DFT results

m-HfO₂, Si–Sn defect pair (Si_{Hf}–Sn_{Hf}), charge -1, spin 1/2, about C1 symmetry, nucleus: O with 2 Hf at 2.04 to 2.06 Å and 1 Sn at 2.16 Å, 2.16 Å from the atom with the most spin by HSE06 hybrid DFT (remark: this charge is never the stable one) → principal component of A(¹⁷O) with the smallest absolute value -21.7 MHz, ¹⁷O HFC principal value Aii (second largest in magnitude) -21.9 MHz, principal component of A(¹⁷O) with the largest absolute value -46.3 MHz, core-polarization contribution to the ¹⁷O isotropic hyperfine coupling constant 6.28 MHz